Calculations on Bi1 Li1 Te2 in R-3m, rhombohedral (temperature: 300, doping: 20) with a constant relaxation time in r²SCAN with spin-orbit coupling yield a Seebeck coefficient with 10²⁰ electrons per cm³ at 300 K from the bands alone of -70 μV/K and a Seebeck coefficient with 10²⁰ holes per cm³ at 300 K from the bands alone of 207 μV/K. Calculations on Ca3Pb in Pm-3m with r2SCAN meta-GGA yield a volume of 32 Å³ per atom. Calculations on PbS in Cmcm with HSE06 hybrid DFT yield a theoretical band gap of 1.6 eV. Experiment gives PbS (phase not stated) a band gap of 0.41 eV (bulk value). Calculations on Ga(NH3)H3 in Cmc21 with HSE06+D3 yield a theoretical least direct gap of 6.03 eV, a density of 1.93 g/cm³ and an energy above competing phases of 26 meV/atom. With r2SCAN meta-GGA, we obtain for As1 F6 Na1 in I4/m, tetragonal a net moment of 0.0 μB per atom. With an independent-particle absorption spectrum (r²SCAN, shifted to HSE06's gap), we obtain for Br2 Nb1 O1 in P-1, triclinic (gap: HSE06, wavelength: 589, thickness: 500) a theoretical height of the onset of absorption above the band gap of 0.32 eV, an absorption coefficient at 589 nm of 1.71 per μm and a limiting solar efficiency of a film 500 nm thick of 13.3 %. With r2SCAN meta-GGA, we obtain for ThCoB4 in Cmmm an energy of formation of -0.5 eV per atom. With r²SCAN+D4, we obtain for Mo1 P2 Se2 in P6$_3$/mmc, hexagonal a net moment of 0.0 μB per atom.